{"formula": "NbCu₂", "sg": "I4/mmm", "xc": "DFT-HSE06", "theoretical electronic band gap [eV]": 0.00}
{"formula": "CsKMoBr6", "sg": "F-43m", "case": "on the lattice of CsKUBr6", "xc": "PBEsol+DMFT", "theoretical electronic band gap [eV]": 0.00}
{"formula": "Ba₂SrS₃", "sg": "P3̄m1", "xc": "MN15-L", "theoretical electronic band gap [eV]": 2.47}
{"formula": "Nb₂Ni₂Zn₃", "sg": "C2/m", "case": "+1% uniaxial strain along [010]", "xc": "DFT-r2SCAN", "theoretical electronic band gap [eV]": 0.00}
{"formula": "C₈H₈N₄O₂", "sg": "P2₁/c", "case": "at 1 GPa", "xc": "DFT (LDA)", "theoretical electronic band gap [eV]": 4.28}
{"formula": "K₄Pb₄As₂SbP", "sg": "Cm", "xc": "HSE12", "theoretical electronic band gap [eV]": 0.78}
{"formula": "Cd₂SSe", "case": "freestanding sheet", "xc": "HSE06@PBE", "theoretical electronic band gap [eV]": 0.87}
{"formula": "InYSe₂", "sg": "Cmme", "case": "on the lattice of InYS2", "xc": "DFT-HSE06", "theoretical electronic band gap [eV]": 0.00}